First-principles data

r2SCAN+rVV10 predicts that the etch step (*Si)3CH + O(g) → (*Si)3C• + OH(g) (O• taking H) on 4H-SiC(000-1) surface terminated by one H on every topmost C atom (surface area of 0.98 nm² per cell) (remark: not checked against measurements; on the hexagonally stacked one of this polytype's two terraces; the gas has taken charge in one state, which semilocal DFT tends to put too low) has an adsorption energy before reaction (negative if bound) of -0.38 eV.

r2SCAN+rVV10 predicts that the band of the C-C stretch of CH2 bonded to two C (mixed with the bend of CH bonded to two C and Ru; C-C stretch of CH bonded to two C and Ru; one mode per cell) at the reacting site after the step Ru(chd)(CO)3 → Ru(chd)(CO)2* + CO (chd = 1,3-cyclohexadiene) on β-Si3N4(0001) surface terminated with 6.0 NH2 and 6.0 NH per nm² (in-plane cell area of 1.5 nm²) (remark: such values missed their lab check in r2SCAN+rVV10; the product may have lower forms) has a harmonic wavenumber of 890 cm-1 and a harmonic wavenumber with D in place of H of 721 cm-1.

r2SCAN with HSE06 band edges + a hydrogenic model with r2SCAN's band mass predicts that interstitial K in Aurivillius-phase SrBi2Ta2O9 in Cmc21 (in the growth that favours it most, with chemical potentials relative to the elements of -1.97 eV for K) (remark: a lower state may be missing; not checked against measurements) has a formation energy with Fermi level at valence band top (charge 0) of 4.25 eV.

HSE06 ΔSCF predicts that an In atom (bonded to 5 O at 2.09 to 2.17 Å; 2.3 Å from the defect's centre; 1.8 Å into the amorphous In3GaZn2O8 from the interface) at an O vacancy (charge +2; 0.4 Å into the amorphous HfO2 from the interface) in a stack of a-HfO2/a-In3GaZn2O8 stack (remark: atoms' shifts narrowly missed their lab check; one small model of the interface; includes a wider rearrangement of the stack; atoms move off their sites) has a core-level In 3d binding-energy shift (relative to the same atom without the defect) of 0.47 eV.

RPBE ΔSCF on r2SCAN+rVV10 geometries predicts that an N atom (bonded to O and Co, and to 2 Ru of the surface) of intact adsorbed Co(CO)3(NO) on adsorbate-free Ru(0001) (adsorbed at a surface density of 0.99 × 10¹⁴ per cm²) (remark: not checked against measurements; partly dissociated, with a bond stretched by over 18%) has a core-level N 1s binding-energy shift (relative to N bonded to O and Co in gaseous Co(CO)3(NO), after adding the adsorbate-free surface's work function) of -4.42 eV.

optB88-vdW//rev-vdW-DF2 gives Ir(CH2CHCHCH2)Cp adsorbed on Ir(211) precovered with 7.7 NH per nm² (in-plane cell area 1.82 nm²) (remark: the same calculation in rev-vdW-DF2 missed its lab check on clean surfaces) a formation energy (against Ir(CH2CHCHCH2)Cp(g)) of -1.97 eV and a change in adsorption energy from the clean surface (positive if weaker) of 2.32 eV.

RPBE//rev-vdW-DF2 predicts that N2H4* → 2 NH2* on F-precovered Mo(321) (10.8 F/nm²) (in-plane cell area 1.11 nm²) (remark: the layer rearranges into a higher form than its reference, and a lower one may exist) has an activation barrier from the adsorbed reactant of 0.75 eV.

DFT (r2SCAN) gives a dangling bond of O3≡Ge• type near the Ge(001)/GeO2 interface (3.7 Å into the amorphous GeO2 from interface 2, total charge 0, reaction: Ge• + H2O → Ge-OH + H) (remark: one path at one site in one model; the released atom ends up bonded, not free; the reactants have a lower arrangement; not checked against measurements) a forward barrier of 1.64 eV and a reaction energy (final less initial state) of 0.07 eV.